Relaxed structures from a DFT study of these cases:
- an N dangling bond (backed by three Al) with Se in place of the N near the interface of Al2O3 on Al0.25Ga0.75N(0001)
- an N dangling bond (backed by three Al) near the interface of Al2O3 on Al0.25Ga0.75N(0001)

They can include metastable forms and reference structures, such as a clean host or a free molecule. Learned potentials proposed many of the starting structures, and made any amorphous part.

A periodic cell (Al71Ga56H3N74O79Se, charge +2), relaxed in r2SCAN:
284
Lattice="11.4785 0 0 -0.4415 11.47 0 -0.3357 -0.4538 23.5157" pbc="T T T"
N 3.42 0.919 0.033
N 2.519 4.014 0.133
N 10.951 4.82 0.107
N 7.842 5.475 0.095
N 0.815 10.09 0.064
N 0.336 1.696 0.211
N 8.771 2.454 0.182
N 4.69 6.314 0.222
N 6.939 8.526 0.187
N 1.711 7.081 0.278
N 10.035 7.848 0.316
N 3.899 9.299 0.252
N 9.182 10.908 0.342
N 5.581 3.24 0.43
Ga 2.131 2.202 0.746
Al 5.008 1.536 0.835
Ga 10.508 3.054 0.766
Ga 7.4 3.728 0.763
Ga 4.259 4.542 0.814
Ga 1.201 5.273 0.808
Ga 9.571 6.015 0.807
Ga 6.54 6.723 0.795
Ga 0.342 8.36 0.85
Ga 2.555 10.625 0.768
Ga 11.001 11.334 0.819
Al 8.472 0.772 0.927
Al 3.441 7.572 0.856
Ga 8.67 9.088 0.902
Al 5.625 9.662 0.876
N 5.15 1.382 2.735
N 2.146 2.175 2.719
N 10.521 2.978 2.724
N 3.387 7.56 2.744
N 5.656 9.87 2.741
N 2.547 10.669 2.731
N 8.263 0.688 2.778
N 7.409 3.728 2.765
N 4.3 4.501 2.781
N 1.233 5.308 2.764
N 9.61 6.019 2.77
N 6.518 6.791 2.756
N 0.388 8.309 2.795
N 8.724 9.09 2.822
N 10.958 11.375 2.764
Al 6.511 0.167 3.325
Ga 5.633 3.195 3.347
Al 3.414 0.922 3.376
Ga 0.361 1.698 3.377
Ga 8.756 2.476 3.396
Ga 2.519 3.976 3.368
Ga 10.947 4.755 3.397
Ga 7.842 5.518 3.386
Ga 4.745 6.304 3.377
Al 1.672 7.048 3.385
Ga 10.071 7.81 3.39
Ga 6.96 8.575 3.419
Ga 3.856 9.365 3.362
Ga 0.807 10.11 3.409
Ga 9.181 10.879 3.41
N 6.526 0.171 5.233
N 3.4 0.892 5.277
N 0.313 1.72 5.329
N 8.787 2.472 5.343
N 5.646 3.212 5.301
N 2.542 3.975 5.313
N 7.815 5.543 5.334
N 4.794 6.313 5.326
N 1.662 7.034 5.281
N 10.035 7.835 5.341
N 3.84 9.385 5.307
N 10.928 4.706 5.354
N 6.991 8.559 5.364
N 0.826 10.122 5.353
N 9.177 10.833 5.357
Ga 8.285 0.669 5.932
Ga 5.179 1.418 5.907
Ga 7.417 3.731 5.936
Ga 4.317 4.505 5.906
Ga 9.612 6.028 5.937
Al 6.53 6.808 5.921
Ga 3.422 7.582 5.925
Ga 0.346 8.326 5.948
Al 8.736 9.083 5.94
Ga 5.633 9.865 5.919
Al 2.549 10.626 5.941
Ga -0.086 -0.085 5.973
Ga 2.097 2.188 5.966
Al 10.512 2.958 5.968
Ga 1.221 5.26 5.966
N 4.276 4.49 7.839
N 6.539 6.801 7.804
N 8.76 9.091 7.836
N 2.571 10.6 7.834
N -0.052 -0.058 7.929
N 8.292 0.697 7.89
N 5.169 1.436 7.856
N 2.064 2.222 7.933
N 10.505 2.9 7.874
N 7.448 3.694 7.883
N 1.257 5.221 7.932
N 9.624 6.008 7.874
N 3.437 7.617 7.87
N 0.353 8.31 7.891
N 5.593 9.87 7.866
Ga 5.633 3.228 8.444
Ga 4.761 6.295 8.42
Ga 6.967 8.611 8.45
Ga 6.508 0.185 8.503
Ga 3.402 0.915 8.518
Al 8.758 2.441 8.468
Al 2.578 3.964 8.489
Ga 10.915 4.716 8.519
Ga 7.846 5.52 8.479
Ga 1.684 7.048 8.516
Ga 10.066 7.79 8.518
Al 3.861 9.371 8.477
Ga 0.814 10.088 8.547
Ga 9.202 10.878 8.502
Al 0.339 1.682 8.555
N 4.774 6.275 10.331
N 8.785 2.449 10.357
N 5.613 3.262 10.373
N 2.662 3.973 10.392
N 7.821 5.529 10.421
N 6.946 8.688 10.378
N 3.863 9.406 10.366
N 6.471 0.198 10.469
N 3.375 0.883 10.481
N 0.312 1.672 10.497
N 10.885 4.69 10.482
N 1.701 7.024 10.481
N 10.071 7.753 10.458
N 0.855 10.037 10.504
N 9.225 10.872 10.453
Ga 7.412 3.709 10.915
Ga 1.247 5.196 10.895
Ga 8.285 0.672 11.048
Ga 5.127 1.509 11.03
Al 10.473 2.923 11.049
Al 4.393 4.557 10.983
Ga 6.507 6.853 10.967
Ga 3.5 7.593 10.98
Ga 8.751 9.096 11.011
Al 5.599 9.896 10.996
Ga 2.093 2.223 11.071
Al 2.56 10.59 11.11
Ga -0.048 -0.189 11.196
Ga 9.551 6.003 11.18
Ga 0.349 8.253 11.154
H 8.341 0.613 12.599
O 7.354 3.347 12.74
O 4.776 4.769 12.73
O 1.188 4.992 12.721
O 6.6 7.338 12.725
O 5.336 9.9 12.729
O 4.745 2.018 12.841
O 3.876 7.465 12.777
O 9.071 8.949 12.825
O 10.421 2.974 12.868
O 2.586 10.767 12.896
O 1.873 2.42 12.986
O 9.016 6.104 12.999
O 0.245 7.872 13.043
O -0.25 10.723 12.992
Al 5.704 3.385 13.609
Al 8.155 7.634 13.563
Al 8.78 2.854 13.738
Al 0.525 3.571 13.668
Al 5.319 8.287 13.697
Al 4 6.014 13.8
Al 0.857 6.376 13.782
Al 4.16 10.732 13.827
Al 3.326 2.164 13.973
Al 10.578 9.173 13.96
Al 1.146 11.147 14.179
O 8.693 1.262 14.572
O -0.345 5.348 14.589
O 2.417 6.169 14.658
O 6.968 8.563 14.75
O 5.564 0.391 14.802
O 4.144 3.565 14.795
Al 9.358 5.706 14.78
O 5.11 6.765 14.913
O 4.235 9.302 14.86
O 3.116 0.669 14.965
O 9.051 3.947 15.046
O 9.628 7.602 14.978
O 0.442 0.793 15.062
O 6.699 2.907 15.071
O 0.752 9.645 15.116
O 9.475 10.184 15.116
Al 10.168 0.434 15.241
Al 7.054 1.084 15.429
O 0.863 3.353 15.402
O 7.552 5.867 15.468
Al 8 9.545 15.845
Al 6.517 7.228 15.995
Al 7.521 4.153 16.134
Al 4.529 0.742 16.322
Al -0.113 4.742 16.328
Al 2.351 6.358 16.423
O 7.277 11.021 16.411
Al 0.524 1.934 16.529
Al 4.345 3.881 16.53
Al 4.027 9.032 16.549
O 2.511 8.106 16.744
O 10.28 1.293 16.759
O 9.749 5.69 16.808
Al 0.994 9.127 16.771
O 0.737 6.142 16.885
Al 9.658 7.475 16.896
O 6.144 1.34 17.034
O 3.8 2.272 17.03
O 7.992 8.161 16.972
O 5.931 4.489 17.119
O 5.317 7.958 17.203
O 3.259 5.103 17.278
O 10.811 8.785 17.294
O 3.946 10.669 17.293
O -0.219 3.41 17.55
O 8.468 3.716 17.652
Al 7.15 0.284 17.936
Al 9.587 2.392 17.946
O 1.511 1.324 17.965
O 1.573 9.831 18.365
Al 9.075 5.259 18.545
Al 3.112 2.195 18.632
O 8.458 1.129 18.665
Al 5.892 4.623 18.901
O 9.716 7.109 18.858
Al 5.056 7.596 18.917
Al 10.275 9.225 18.959
Al 1.505 -0.082 19.115
O 5.892 10.697 19.105
O 2.087 3.58 19.197
Al 2.925 5.213 19.214
O 3.732 8.726 19.247
O 8.674 10.035 19.165
Al 4.054 10.577 19.201
O -0.645 10.94 19.187
Al 0.254 3.371 19.337
O 4.645 5.932 19.268
O 4.783 3.257 19.352
O 1.686 6.553 19.351
O 3.381 0.59 19.463
O 10.545 2.062 19.477
O 10.627 4.84 19.512
Al 1.941 8.361 19.512
Al 9.82 0.397 19.562
O 7.495 5.117 19.552
Al -0.181 6.581 19.679
Al 7.117 9.572 19.698
O 6.488 7.981 19.789
O 0.116 8.434 19.923
O 1.573 -0.318 21.027
Al 5.188 2.926 21.059
O 3.885 10.514 21.128
O 0.553 3.521 21.225
O 3.043 5.037 21.154
O 9.25 0.53 21.298
O 6.684 2.13 21.273
O 2.026 8.567 21.341
Al 3.182 0.406 21.543
O 3.517 2.257 21.486
O 8.932 3.771 21.469
O 5.745 4.663 21.458
Al 7.561 5.005 21.482
O 10.831 6.3 21.453
O 7.336 9.565 21.46
O 8.019 6.783 21.602
O 4.815 7.558 21.605
O 10.045 9.197 21.617
Al 0.473 9.52 21.62
Al 10.592 4.481 21.691
Al 6.633 7.943 21.728
Al 8.327 2.057 21.789
Al 2.248 3.567 21.759
Al 4.441 5.822 21.864
Al 3.647 8.917 21.891
Al 9.622 7.456 21.996
Al 8.764 10.389 22.033
H 0.002 1.222 22.704
H 1.339 6.656 22.773
Se 6.217 -0.255 23.227

A periodic cell (Al71Ga56H3N74O79Se), relaxed in r2SCAN:
284
Lattice="11.4785 0 0 -0.4415 11.47 0 -0.3357 -0.4538 23.5157" pbc="T T T"
N 3.42 0.912 0.021
N 5.551 3.258 0.047
N 2.517 4.016 0.134
N 10.963 4.824 0.117
N 7.851 5.472 0.069
N 0.825 10.088 0.066
N 0.338 1.695 0.208
N 8.781 2.45 0.158
N 4.697 6.316 0.213
N 6.947 8.52 0.18
N 1.718 7.081 0.284
N 10.045 7.844 0.318
N 3.903 9.292 0.258
N 9.191 10.904 0.338
Al 5.033 1.6 0.741
Ga 2.138 2.204 0.735
Ga 7.351 3.714 0.691
Ga 10.503 3.056 0.762
Ga 4.297 4.514 0.783
Ga 1.215 5.27 0.819
Ga 9.568 6.006 0.806
Ga 6.548 6.717 0.784
Ga 2.57 10.631 0.77
Ga 11.008 11.334 0.816
Al 8.477 0.775 0.906
Al 3.451 7.562 0.859
Ga 0.35 8.359 0.854
Ga 8.674 9.084 0.898
Al 5.635 9.66 0.865
N 5.153 1.413 2.662
N 2.145 2.18 2.711
N 10.52 2.982 2.718
N 7.395 3.725 2.695
N 4.306 4.501 2.742
N 6.518 6.792 2.743
N 3.388 7.561 2.747
N 5.657 9.875 2.732
N 2.553 10.674 2.731
N 8.266 0.691 2.759
N 1.235 5.312 2.772
N 9.608 6.017 2.766
N 0.39 8.312 2.799
N 8.724 9.092 2.817
N 10.959 11.378 2.762
Al 6.504 0.187 3.289
Al 3.432 0.938 3.346
Ga 5.635 3.208 3.329
Ga 0.362 1.705 3.369
Ga 8.739 2.49 3.368
Ga 2.54 3.984 3.357
Ga 10.947 4.757 3.393
Ga 7.831 5.502 3.364
Ga 4.747 6.29 3.366
Al 1.675 7.05 3.389
Ga 10.068 7.807 3.386
Ga 6.958 8.571 3.411
Ga 3.861 9.366 3.356
Ga 0.811 10.116 3.407
Ga 9.177 10.885 3.401
N 6.521 0.181 5.207
N 3.403 0.899 5.259
N 0.311 1.725 5.324
N 8.784 2.479 5.321
N 5.644 3.217 5.284
N 2.541 3.98 5.308
N 7.81 5.546 5.318
N 4.794 6.318 5.321
N 1.662 7.039 5.284
N 10.034 7.84 5.338
N 3.839 9.39 5.304
N 10.926 4.709 5.351
N 6.99 8.563 5.358
N 0.826 10.128 5.352
N 9.173 10.838 5.35
Ga 8.28 0.68 5.918
Ga 5.18 1.427 5.895
Ga 7.414 3.736 5.924
Ga 4.318 4.509 5.897
Ga 9.604 6.028 5.928
Al 6.53 6.807 5.915
Ga 3.428 7.584 5.923
Ga 0.345 8.329 5.945
Al 8.735 9.086 5.936
Ga 5.635 9.875 5.908
Al 2.551 10.635 5.931
Ga 11.39 -0.08 5.968
Ga 2.098 2.194 5.954
Al 10.505 2.961 5.957
Ga 1.221 5.258 5.961
N 5.164 1.444 7.848
N 4.272 4.496 7.837
N 6.536 6.809 7.801
N 8.754 9.098 7.829
N 2.569 10.608 7.829
N -0.057 -0.05 7.925
N 8.285 0.706 7.88
N 2.06 2.228 7.929
N 10.5 2.905 7.866
N 7.441 3.7 7.875
N 1.253 5.227 7.934
N 9.618 6.013 7.869
N 3.434 7.625 7.874
N 0.348 8.317 7.892
N 5.587 9.879 7.858
Ga 5.63 3.234 8.441
Ga 4.76 6.3 8.417
Ga 6.963 8.62 8.442
Ga 6.504 0.193 8.504
Ga 3.4 0.923 8.513
Al 0.333 1.689 8.548
Al 8.749 2.447 8.466
Al 2.575 3.97 8.484
Ga 10.907 4.721 8.512
Ga 7.841 5.524 8.473
Ga 1.68 7.055 8.512
Ga 10.058 7.794 8.512
Al 3.859 9.38 8.473
Ga 0.81 10.096 8.541
Ga 9.194 10.885 8.502
N 8.778 2.465 10.349
N 4.769 6.279 10.335
N 5.606 3.269 10.377
N 2.656 3.98 10.393
N 7.813 5.534 10.42
N 6.939 8.698 10.376
N 3.858 9.415 10.369
N 9.214 10.883 10.448
N 6.462 0.205 10.466
N 3.37 0.89 10.483
N 0.305 1.682 10.495
N 10.877 4.696 10.482
N 1.694 7.03 10.485
N 10.063 7.759 10.457
N 0.852 10.046 10.505
Ga 7.407 3.713 10.921
Ga 1.238 5.2 10.891
Ga 5.125 1.513 11.034
Al 10.459 2.928 11.048
Al 4.386 4.562 10.986
Ga 6.504 6.863 10.961
Ga 3.497 7.598 10.976
Ga 8.748 9.107 11.004
Al 5.598 9.907 10.994
Ga 8.281 0.683 11.068
Ga 2.086 2.229 11.069
Ga 0.341 8.257 11.149
Al 2.555 10.6 11.114
Ga -0.06 -0.184 11.187
Ga 9.542 6.008 11.176
H 8.316 0.689 12.602
O 4.748 4.763 12.744
O 1.17 4.99 12.72
O 6.602 7.339 12.725
O 5.34 9.903 12.733
O 7.338 3.358 12.754
O 3.874 7.474 12.778
O 9.069 8.957 12.824
O 4.735 2.021 12.852
O 10.408 2.97 12.872
O 2.594 10.785 12.909
O 1.87 2.423 12.989
O 9.005 6.101 13.005
O 0.235 7.873 13.048
O -0.246 10.726 12.988
Al 5.693 3.385 13.628
Al 8.161 7.64 13.559
Al 8.763 2.837 13.747
Al 0.512 3.566 13.671
Al 5.324 8.285 13.698
Al 3.989 6.025 13.8
Al 0.837 6.371 13.784
Al 4.17 10.731 13.835
Al 10.576 9.189 13.95
Al 3.317 2.17 13.989
Al 1.141 11.161 14.185
O 8.685 1.271 14.628
O -0.362 5.338 14.588
O 2.406 6.169 14.652
O 5.545 0.396 14.823
O 4.141 3.552 14.833
Al 9.335 5.692 14.793
O 6.967 8.555 14.754
O 5.105 6.764 14.913
O 4.243 9.3 14.866
O 3.095 0.693 14.998
O 9.027 3.94 15.05
O 9.603 7.592 14.982
O 0.434 0.803 15.055
O 6.679 2.904 15.093
O 0.752 9.653 15.115
O 9.475 10.186 15.12
Al 10.164 0.439 15.262
O 0.866 3.352 15.402
Al 7.044 1.079 15.451
O 7.524 5.841 15.512
Al 8.002 9.536 15.849
Al 6.512 7.223 16.005
Al 7.499 4.132 16.178
Al -0.116 4.736 16.329
Al 4.512 0.754 16.359
Al 2.35 6.352 16.421
O 7.263 11 16.419
Al 0.549 1.928 16.55
Al 4.349 3.873 16.576
Al 4.03 9.027 16.557
O 2.512 8.101 16.727
O 10.306 1.273 16.785
O 9.745 5.681 16.806
Al 0.995 9.12 16.766
O 0.731 6.146 16.869
Al 9.652 7.464 16.904
O 7.987 8.155 16.978
O 6.148 1.327 17.054
O 3.818 2.276 17.119
O 5.929 4.427 17.221
O 5.312 7.942 17.208
O 3.262 5.114 17.282
O 10.811 8.775 17.281
O 3.953 10.659 17.299
O -0.213 3.406 17.547
O 8.486 3.698 17.661
Al 7.155 0.27 17.95
O 1.51 1.329 17.981
Al 9.602 2.379 17.952
O 1.573 9.817 18.354
Al 9.078 5.242 18.554
O 8.475 1.107 18.657
Al 3.257 2.242 18.794
O 9.721 7.106 18.849
Al 5.057 7.567 18.924
Al 10.288 9.22 18.949
Al 5.886 4.545 19.043
Al 1.52 -0.076 19.092
O 8.685 10.018 19.148
O 5.903 10.671 19.11
O 2.096 3.592 19.205
Al 2.922 5.216 19.239
O 3.733 8.71 19.235
Al 4.065 10.559 19.214
O -0.633 10.931 19.167
Al 0.27 3.361 19.334
O 4.637 5.91 19.292
O 1.687 6.555 19.344
O 3.388 0.546 19.459
O 10.549 2.06 19.483
O 4.77 3.204 19.527
O 10.648 4.844 19.49
Al 1.942 8.359 19.512
Al 9.838 0.386 19.556
O 7.525 5.103 19.567
Al -0.179 6.575 19.674
Al 7.134 9.544 19.688
O 6.494 7.959 19.782
O 0.12 8.426 19.916
O 1.559 -0.341 21.015
O 3.878 10.498 21.133
O 6.755 2.154 21.201
O 0.546 3.519 21.222
O 3.031 5.043 21.181
O 9.283 0.515 21.288
O 2.028 8.554 21.341
O 3.403 2.211 21.444
Al 5.213 2.896 21.412
O 5.776 4.719 21.424
O 10.844 6.299 21.449
O 7.361 9.547 21.444
Al 3.152 0.386 21.539
O 8.97 3.779 21.471
Al 7.59 5.011 21.497
O 8.043 6.794 21.593
O 4.82 7.569 21.597
O 10.06 9.193 21.618
Al 0.476 9.512 21.624
Al 10.609 4.483 21.712
Al 6.644 7.936 21.732
Al 8.362 2.056 21.769
Al 2.233 3.559 21.764
Al 4.448 5.83 21.858
Al 3.647 8.91 21.904
Al 9.637 7.454 22.002
Al 8.774 10.383 22.031
H 0 1.218 22.702
H 1.349 6.65 22.779
Se 6.229 -0.271 23.22

A periodic cell (Al71Ga56H3N74O79Se, charge +1, net moment 1 μB), relaxed in HSE06:
284
Lattice="11.4785 0 0 -0.4415 11.47 0 -0.3357 -0.4538 23.5157" pbc="T T T"
N 3.423 0.916 0.031
N 2.524 4.01 0.128
N 10.956 4.813 0.108
N 7.846 5.47 0.081
N 0.818 10.087 0.066
N 0.347 1.69 0.218
N 8.785 2.445 0.182
N 4.691 6.31 0.217
N 6.942 8.518 0.184
N 1.715 7.079 0.283
N 10.039 7.846 0.311
N 3.902 9.296 0.251
N 9.187 10.905 0.34
N 5.585 3.234 0.506
Ga 2.14 2.2 0.756
Ga 10.52 3.045 0.774
Ga 7.455 3.735 0.789
Ga 4.234 4.565 0.849
Ga 1.204 5.271 0.814
Ga 9.576 6.014 0.806
Ga 6.546 6.72 0.798
Ga 2.558 10.62 0.771
Ga 11.004 11.331 0.826
Al 8.475 0.765 0.93
Al 5.013 1.483 0.856
Al 3.445 7.571 0.861
Ga 0.345 8.356 0.854
Ga 8.672 9.085 0.902
Al 5.632 9.654 0.876
N 5.149 1.379 2.738
N 2.15 2.175 2.723
N 10.524 2.976 2.725
N 3.39 7.559 2.747
N 5.658 9.866 2.739
N 2.549 10.669 2.731
N 8.266 0.684 2.776
N 7.415 3.724 2.754
N 4.299 4.502 2.784
N 1.235 5.303 2.766
N 9.61 6.015 2.764
N 6.518 6.785 2.751
N 0.389 8.307 2.795
N 8.725 9.086 2.817
N 10.959 11.372 2.767
Al 6.515 0.163 3.329
Al 3.416 0.921 3.386
Ga 0.363 1.697 3.382
Ga 8.756 2.474 3.403
Ga 5.638 3.199 3.359
Ga 2.527 3.978 3.386
Ga 10.947 4.754 3.402
Ga 7.84 5.514 3.394
Ga 4.749 6.301 3.391
Al 1.674 7.045 3.39
Ga 10.069 7.804 3.393
Ga 6.962 8.566 3.421
Ga 3.858 9.365 3.366
Ga 0.809 10.109 3.415
Ga 9.18 10.873 3.415
N 6.527 0.17 5.232
N 3.397 0.894 5.283
N 0.313 1.72 5.33
N 8.788 2.471 5.341
N 5.645 3.212 5.301
N 2.539 3.975 5.323
N 7.814 5.545 5.334
N 4.795 6.317 5.333
N 1.663 7.034 5.283
N 10.036 7.835 5.339
N 3.84 9.386 5.307
N 10.927 4.707 5.354
N 6.991 8.559 5.363
N 0.827 10.123 5.354
N 9.177 10.832 5.356
Ga 8.287 0.67 5.938
Ga 5.181 1.419 5.909
Ga 7.418 3.733 5.937
Ga 4.318 4.506 5.91
Ga 9.608 6.027 5.941
Al 6.532 6.806 5.93
Ga 3.425 7.583 5.931
Ga 0.347 8.325 5.949
Al 8.738 9.081 5.944
Ga 5.635 9.866 5.922
Al 2.55 10.626 5.944
Ga -0.086 -0.085 5.978
Ga 2.093 2.191 5.972
Al 10.51 2.958 5.969
Ga 1.22 5.256 5.971
N 4.273 4.494 7.843
N 6.537 6.807 7.809
N 8.756 9.097 7.834
N 2.569 10.603 7.835
N -0.055 -0.053 7.928
N 8.288 0.702 7.889
N 5.166 1.44 7.855
N 2.061 2.226 7.937
N 10.505 2.905 7.871
N 7.442 3.7 7.88
N 1.254 5.227 7.937
N 9.622 6.012 7.875
N 3.433 7.622 7.875
N 0.35 8.314 7.892
N 5.589 9.874 7.864
Ga 5.631 3.231 8.443
Ga 4.76 6.299 8.42
Ga 6.965 8.618 8.447
Ga 6.506 0.188 8.509
Ga 3.401 0.918 8.515
Al 8.753 2.447 8.465
Al 2.575 3.97 8.489
Ga 10.911 4.719 8.516
Ga 7.844 5.524 8.476
Ga 1.681 7.054 8.517
Ga 10.061 7.795 8.514
Al 3.861 9.376 8.475
Ga 0.81 10.092 8.544
Ga 9.198 10.884 8.509
Al 0.333 1.686 8.554
N 8.782 2.47 10.344
N 4.771 6.28 10.334
N 5.609 3.267 10.374
N 2.656 3.979 10.394
N 7.814 5.538 10.419
N 6.941 8.698 10.377
N 3.858 9.412 10.365
N 6.468 0.203 10.466
N 3.373 0.889 10.479
N 0.308 1.679 10.498
N 10.881 4.699 10.481
N 1.696 7.028 10.485
N 10.065 7.763 10.455
N 0.851 10.043 10.503
N 9.217 10.883 10.452
Ga 7.41 3.716 10.911
Ga 1.24 5.2 10.892
Ga 5.13 1.509 11.021
Al 10.464 2.931 11.038
Al 4.39 4.561 10.978
Ga 6.505 6.865 10.96
Ga 3.498 7.597 10.972
Ga 8.749 9.107 11.004
Al 5.596 9.906 10.989
Ga 8.287 0.689 11.059
Ga 2.089 2.227 11.061
Ga 0.343 8.257 11.147
Al 2.555 10.597 11.102
Ga -0.058 -0.186 11.186
Ga 9.543 6.014 11.165
H 8.33 0.728 12.598
O 7.347 3.365 12.742
O 4.757 4.766 12.735
O 1.167 4.987 12.721
O 6.597 7.347 12.723
O 5.327 9.904 12.725
O 4.75 2.014 12.837
O 3.875 7.474 12.773
O 9.068 8.958 12.824
O 10.417 2.973 12.862
O 2.583 10.775 12.893
O 1.88 2.42 12.985
O 9.014 6.123 12.993
O 0.242 7.876 13.045
O -0.247 10.723 12.991
Al 5.701 3.383 13.603
Al 8.152 7.646 13.552
Al 8.771 2.84 13.729
Al 0.522 3.556 13.654
Al 5.317 8.294 13.687
Al 4 6.03 13.79
Al 0.848 6.375 13.776
Al 4.154 10.735 13.822
Al 10.572 9.182 13.945
Al 3.335 2.151 13.962
Al 1.139 11.143 14.175
O 8.7 1.281 14.622
O -0.354 5.371 14.597
O 2.415 6.169 14.649
O 6.967 8.567 14.747
O 5.566 0.388 14.801
O 4.147 3.543 14.799
Al 9.349 5.716 14.762
O 5.106 6.775 14.908
O 4.234 9.307 14.858
O 3.121 0.661 14.959
O 9.042 3.959 15.024
O 9.614 7.609 14.982
O 0.441 0.793 15.065
O 6.696 2.907 15.07
O 0.753 9.649 15.123
O 9.481 10.187 15.118
Al 10.167 0.435 15.254
Al 7.056 1.085 15.428
O 0.828 3.35 15.393
O 7.551 5.872 15.473
Al 8.008 9.539 15.835
Al 6.516 7.236 15.983
Al 7.53 4.155 16.12
Al 4.536 0.731 16.314
Al -0.126 4.741 16.319
Al 2.35 6.343 16.415
O 7.279 11.01 16.405
Al 0.517 1.933 16.527
Al 4.357 3.866 16.529
Al 4.023 9.025 16.542
O 2.508 8.095 16.738
O 10.298 1.274 16.782
O 9.746 5.689 16.813
Al 0.991 9.117 16.769
O 0.745 6.118 16.892
Al 9.649 7.472 16.891
O 6.148 1.324 17.03
O 3.803 2.257 17.027
O 7.988 8.164 16.97
O 5.938 4.487 17.108
O 5.315 7.957 17.2
O 3.267 5.092 17.27
O 10.812 8.774 17.299
O 3.945 10.661 17.291
O -0.219 3.406 17.549
O 8.475 3.71 17.643
Al 7.158 0.269 17.925
Al 9.592 2.387 17.945
O 1.507 1.316 17.966
O 1.569 9.822 18.364
Al 9.078 5.251 18.543
Al 3.087 2.18 18.611
O 8.459 1.121 18.659
Al 5.9 4.64 18.884
O 9.718 7.104 18.858
Al 5.055 7.603 18.914
Al 10.279 9.215 18.963
Al 1.506 -0.093 19.119
O 5.896 10.691 19.099
O 2.089 3.571 19.193
Al 2.932 5.206 19.204
O 3.728 8.726 19.243
O 8.679 10.03 19.166
Al 4.055 10.572 19.194
O -0.643 10.932 19.201
O 4.791 3.273 19.318
Al 0.252 3.37 19.335
O 4.648 5.938 19.255
O 1.689 6.548 19.352
O 3.381 0.589 19.46
O 10.545 2.059 19.476
O 10.628 4.836 19.507
Al 1.94 8.355 19.514
Al 9.82 0.393 19.56
O 7.499 5.109 19.551
Al -0.182 6.574 19.677
Al 7.121 9.571 19.701
O 6.48 7.988 19.791
O 0.119 8.424 19.926
O 1.584 -0.32 21.027
Al 5.194 2.933 21.001
O 3.054 5.029 21.143
O 3.889 10.512 21.121
O 0.563 3.525 21.219
O 9.242 0.527 21.292
O 6.669 2.141 21.31
O 2.03 8.57 21.338
O 10.824 6.291 21.448
Al 3.195 0.404 21.545
O 3.547 2.262 21.491
O 8.934 3.762 21.471
O 5.74 4.655 21.457
Al 7.562 4.999 21.502
O 7.346 9.558 21.458
O 8.019 6.783 21.596
O 4.816 7.554 21.603
O 10.051 9.196 21.616
Al 0.478 9.52 21.625
Al 10.594 4.473 21.697
Al 6.635 7.942 21.735
Al 8.318 2.051 21.8
Al 2.26 3.565 21.757
Al 4.444 5.817 21.865
Al 3.652 8.916 21.891
Al 9.621 7.452 21.994
Al 8.767 10.387 22.033
H 0.013 1.216 22.714
H 1.347 6.654 22.78
Se 6.221 -0.265 23.229
